r2SCAN gives Pt<sub>2</sub>SnSi<sub>2</sub> in No. 194 a ρ<sub>a</sub>(300 K) of 10 μΩ-cm and a resistivity parallel to c at 300 K of 22 μΩ-cm.